Calculated properties

We ran PET-OMat-S+D3(BJ) (machine-learned potential) on a sheet of SnGeSSe3 and found that its lowest Γ-point phonon frequency excluding acoustic modes (imaginary reported as negative) is 66.08 1/cm. When Sr2HfPbO6 (strontium hafnium lead oxide) (I4/m) is calculated with SevenNet-l3i5 (machine-learned potential), the lowest Γ-point phonon frequency excluding acoustic modes (imaginary reported as negative) is -103.9 1/cm. When Cd7ZnSe8 (P3m1) is calculated with PET-OMat-S (machine-learned potential), the lowest Γ-point phonon frequency excluding acoustic modes (imaginary reported as negative) is 17.93 1/cm. When MgH4ZnO4 (P2/m) is calculated with PBE+D3(BJ), the lowest Γ-point phonon frequency excluding acoustic modes (imaginary reported as negative) is 147.6 1/cm, the average ε∞ is 2.994 and the static refractive index n(0) averaged over directions is 1.730. We ran DFT-LDA on ordered CdTe0.25S0.75 (P-43m) and found that its lowest Γ-point phonon frequency excluding acoustic modes (imaginary reported as negative) is 44.41 1/cm. When cubic LaH3 is calculated with GGA-PBE (remark: doubtful), the lowest Γ-point phonon frequency excluding acoustic modes (imaginary reported as negative) is 268.4 1/cm. When chalcopyrite InLiTe2 (I-42d) ((001) biaxial strain, ε = +3%) is calculated with GGA-PBE, the lowest Γ-point phonon frequency excluding acoustic modes (imaginary reported as negative) is 45.37 1/cm. When intermetallic NbWAl (P-6m2) is calculated with MACE-MPA-0 (machine-learned potential), the lowest Γ-point phonon frequency excluding acoustic modes (imaginary reported as negative) is -150.5 1/cm. We ran PBE+D3(BJ) on AlBNSb (P-6m2) and found that its lowest Γ-point phonon frequency excluding acoustic modes (imaginary reported as negative) is -236.8 1/cm. We ran PET-OMat-S (machine-learned potential) on HfZrSiGe (Pmmm) and found that its lowest Γ-point phonon frequency excluding acoustic modes (imaginary reported as negative) is 86.22 1/cm. When SiGe (Pmma) (-1% biaxial strain in the (001) plane) is calculated with Tersoff (force field), the lowest Γ-point phonon frequency excluding acoustic modes (imaginary reported as negative) is 182.2 1/cm. We ran GGA-PBEsol on intermetallic AuCd (P63/mmc) and found that its lowest Γ-point phonon frequency excluding acoustic modes (imaginary reported as negative) is 83.14 1/cm. When alpha-Sn (uniaxial strain ∥ [001]: +1.6%) is calculated with GGA-PBEsol, the lowest Γ-point phonon frequency excluding acoustic modes (imaginary reported as negative) is 181.3 1/cm. We ran PET-OMat-S (machine-learned potential) on Cd4SeSTe2 (Pm) and found that its lowest Γ-point phonon frequency excluding acoustic modes (imaginary reported as negative) is 25.00 1/cm. We ran GGA-PBE on intermetallic CoCuAl2 (P4/mmm) and found that its lowest Γ-point phonon frequency excluding acoustic modes (imaginary reported as negative) is 149.5 1/cm. We ran GGA-PBE on Ruddlesden-Popper PbBa2O4 (I4/mmm) (at 20 gigapascals) and found that its lowest Γ-point phonon frequency excluding acoustic modes (imaginary reported as negative) is 101.6 1/cm. When ordered CdTe0.5S0.5 (P-4m2) is calculated with GGA-PBE, the lowest Γ-point phonon frequency excluding acoustic modes (imaginary reported as negative) is 42.20 1/cm. When In2GaP3 (indium gallium phosphide) (P3m1) is calculated with GFN1-xTB (tight binding), the lowest Γ-point phonon frequency excluding acoustic modes (imaginary reported as negative) is 42.99 1/cm. When tetrataenite (FeNi) (at 9 gigapascals) is calculated with PET-OMat-S (machine-learned potential), the lowest Γ-point phonon frequency excluding acoustic modes (imaginary reported as negative) is 245.9 1/cm. We ran r²SCAN on a sheet of VS2 (vanadium sulfide) (uniaxial strain of +3% in the sheet plane, transverse to the shortest primitive vector) and found that its lowest Γ-point phonon frequency excluding acoustic modes (imaginary reported as negative) is 183.7 1/cm. We ran SevenNet-0 (machine-learned potential) on LaBiAl2O6 (lanthanum bismuth aluminum oxide) (I-42m) and found that its lowest Γ-point phonon frequency excluding acoustic modes (imaginary reported as negative) is -138.1 1/cm. When VTaCSi (R3m) is calculated with GGA-PBE, the lowest Γ-point phonon frequency excluding acoustic modes (imaginary reported as negative) is 137.4 1/cm. We ran DFT-LDA on GaSbSeTe2 (R3m) and found that its lowest Γ-point phonon frequency excluding acoustic modes (imaginary reported as negative) is 34.58 1/cm. When MgO (magnesium oxide) (P63mc) is calculated with GGA-PBE, the lowest Γ-point phonon frequency excluding acoustic modes (imaginary reported as negative) is 114.9 1/cm. We ran PET-OMat-S (machine-learned potential) on Ga2AlN3 (P3m1) and found that its lowest Γ-point phonon frequency excluding acoustic modes (imaginary reported as negative) is 124.6 1/cm. When 1T-SnSe2 (P-3m1) is calculated with r²SCAN+rVV10, the lowest Γ-point phonon frequency excluding acoustic modes (imaginary reported as negative) is 122.2 1/cm. When intermetallic Li2MgBi (P4/mmm) is calculated with PBE+D3(BJ), the lowest Γ-point phonon frequency excluding acoustic modes (imaginary reported as negative) is 123.0 1/cm. When InGa3Se4 (P3m1) (-1.2% uniaxial strain along [11-20]) is calculated with PBE+D3(BJ), the lowest Γ-point phonon frequency excluding acoustic modes (imaginary reported as negative) is 19.62 1/cm. We ran GGA-PBEsol on ScAu2 (I4/mmm) and found that its lowest Γ-point phonon frequency excluding acoustic modes (imaginary reported as negative) is 97.86 1/cm. We ran CHGNet 0.3.0+D3(BJ) (machine-learned potential) on CdTe (cadmium telluride) ((111) biaxial strain, ε = +1%) and found that its lowest Γ-point phonon frequency excluding acoustic modes (imaginary reported as negative) is 110.2 1/cm. When TiSiC2 (P3m1) ((0001) biaxial strain, ε = +2%) is calculated with DFT-LDA, the lowest Γ-point phonon frequency excluding acoustic modes (imaginary reported as negative) is 218.9 1/cm. When Be4TeO7 (F-43m) (at 3 gigapascals) is calculated with GGA-PBEsol, the lowest Γ-point phonon frequency excluding acoustic modes (imaginary reported as negative) is 154.9 1/cm, the average ε∞ is 3.360, the static refractive index n(0) averaged over directions is 1.833 and the refractive index difference ne − no is 0.000.